Calculated properties

## Mg2Pt9Bi in P4/mmm
r²SCAN results
bare Drude plasma energy: 3.79 eV
minimum Drude plasma frequency over polarization directions: 2.79 eV
lowest plasmon energy ħω_pl: 19.21 eV
localised surface plasmon Q factor (−ε_1/ε_2) for 633 nm light: 0.06
α_s (opaque sample): 37 %
light transmittance τ_v of a 10 nm layer: 13 %

## Sr2BiSe4 in Pbam
r²SCAN+rVV10 results
bare Drude plasma energy: 2.02 eV
minimum Drude plasma frequency over polarization directions: 1.51 eV
lowest plasmon energy ħω_pl: 15.04 eV
α_s (opaque sample): 73 %
light transmittance τ_v of a 10 nm layer: 77 %
spectral extent of optical hyperbolicity: 0.00 eV